Calculated properties

amorphous sp²-bonded BN, one Ar atom, at one cell's bottleneck, centred 2.09 Å from the nearest atom of the undisturbed glass, closest contact Ar to B 2.32 Å by r2SCAN+rVV10 (remark: the glass is a bond-switching model; bonds of the glass change; counted from a lower form of the glass; one of the path's saddles is unconfirmed, so the barrier may be too low) -> length of the jump through the saddle point 0.7 Å, maximum host-atom displacement between the endpoints of the migration step 1.1 Å, single-jump E_a from the less stable side (coarser settings) 0.46 eV, migration energy E_m for that individual jump from its deeper side, computed with coarser settings 0.93 eV